First-principles data

formula & space group & theory & D(E) averaged from about 0.2 eV below to about 0.2 eV above E$_F$ [states/eV per atom] \\
\hline
CaLaAg4 & Imm2 & hybrid DFT (HSE06) & 0.524 \\